First-principles data

Formula & Symmetry & System & Theory & Remark & Result \\
\hline
reaction of [Bi(NH$_{3}$)(H$_{2}$O)$_{7}$]³⁺ with NH$_{3}$ in water to yield [Bi(NH$_{3}$)$_{2}$(H$_{2}$O)$_{6}$]³⁺ and H$_{2}$O & - & - & ωB97M-V/SMD//B3LYP-D4 with 12 explicit outer waters & this method missed its lab check; the method's mean absolute error on like measurements is 1.8 log units & log stability constant (log₁₀ K) at 25 °C 2.5; Δ$_{r}$G° at 25 °C -14.4 kJ mol⁻¹ \\
reaction Ru(PhEt)(chd)* + O* → Ru(chd)* + cyclo[C(CH2CH3)(O)CHCHCHCHCH]* on Ru(0001) & - & PhEt: ethylbenzene, chd: 1,3-cyclohexadiene & RPBE//rev-vdW-DF2 & the path may rise further; only an estimate, as no saddle converged & reaction barrier referenced to the separately adsorbed reactants 2.15 eV \\
cubic cobalt disilicide (CoSi$_{2}$) & Fm$\bar{3}$m, no. 225 & zinc on the silicon site & r2SCAN & - & ΔV$_{rel}$, 192-site supercell 3.4 Å³; minimum interatomic distance between the defect atom and Co 2.37 Å; Q$_{Bader}$(Zn), defect atom 0.36 e \\
V2Al5Ge5 & Cmcm & r2SCAN structure, axes a < c < b & PBEsol & - & ρ₀λ product along a (constant mean free path approximation) 42.2 ×10⁻¹⁶ Ω m²; (ρ₀λ)_b, constant mean free path 26.7 ×10⁻¹⁶ Ω m²; ρλ along the c axis at constant λ 22.8 ×10⁻¹⁶ Ω m²; ρλ product (constant mean free path, from the direction-averaged conductivity) 28.6 ×10⁻¹⁶ Ω m² \\
5-atom Ti cluster on bare TiN(111), ending in Ti & - & without surface reaction & RPBE & the same calculation in r2SCAN+rVV10 missed its lab check; the slab's magnetism may be an artefact & energy of the heaped or upright form less the flat-lying form 1.39 eV \\
Cu(111) (clean) vs. a-Al$_{2}$O$_{3}$ (7.2 OH nm⁻²) & - & initial uptake of trimethylaluminium with no inhibitor, p$_{precursor}$ = 10 Pa & transition-state theory on optB88-vdW//r2SCAN+rVV10 (no better than guessing on published processes) & r2SCAN+rVV10 missed its lab check on sticking probabilities; first steps on ideal surfaces, not a film's selectivity; one patch of a glass that a learned potential made; the limits are for a further step that takes 1 s or no time; the slab has a lower form; this approach missed its lab check on selectivity; uptake on Cu(111) may be too high & log10 uptake-rate ratio, Cu(111) over Al$_{2}$O$_{3}$, at 150 °C (lower bound) -8.7; log10 uptake-rate ratio, Cu(111) over Al$_{2}$O$_{3}$, at 250 °C (lower bound) -7.9; log10 uptake-rate ratio, Cu(111) over Al$_{2}$O$_{3}$, at 350 °C (lower bound) -7.4; log10(uptake rate on Cu(111) / uptake rate on Al$_{2}$O$_{3}$) at 150 °C, upper limit 0.0; log10(uptake rate on Cu(111) / uptake rate on Al$_{2}$O$_{3}$) at 250 °C, upper limit -0.2; log10(uptake rate on Cu(111) / uptake rate on Al$_{2}$O$_{3}$) at 350 °C, upper limit -0.5 \\
IrF$_{6}$* dissociation to IrF$_{5}$* + F* on Al/Ir(111) with 11.6 Al atoms/nm² & - & simulation cell of 1.03 nm² in the surface plane & r2SCAN+rVV10//rev-vdW-DF2 & the same calculation in rev-vdW-DF2 missed its lab check on clean surfaces' barriers; the surface itself rearranges; the search may have missed a lower arrangement of the layer; no saddle was found on the path; it binds differently on the clean surface; further bonds break past the saddle & peak energy shift ΔE$_{peak}$ vs. the clean surface (proposed path, gas-referenced energies) -4.71 eV \\
amorphous InGaZnO$_{4}$ quenched at 3 K/ps & - & O atom (bonded to 1 In and 3 Zn; 3.21 Å from the defect) at an O vacancy holding two H (charge +2; as one H on metal and a hydroxyl; the missing O was bonded to 3 In and 1 Zn; nearest metals In at 2.1 Å, In at 2.1 Å, In at 2.6 Å, Zn at 2.7 Å and Ga at 3.2 Å) & r2SCAN & such values missed their lab check; a learned potential made the glass & C_Q(¹⁷O) -3.01 MHz; η (EFG) 0.39 \\